[vdW-DF-C09] Mo3WO12 (Cm) (remark: doubtful: it includes the strain energy of another functional's geometry): mixing enthalpy with respect to P21/m MoO3 and P21/m WO3 = 1.391 meV/atom
[r2SCAN+rVV10] triclinic Mo1 O6 W1 (P-1): mixing enthalpy with respect to P21/m MoO3 and P21/m WO3 = 4.002 meV/atom
[vdW-DF-C09] monoclinic Mo1 O12 W3 (Cm) (remark: doubtful: it includes the strain energy of another functional's geometry): mixing enthalpy with respect to P21/m MoO3 and P21/m WO3 = 1.174 meV/atom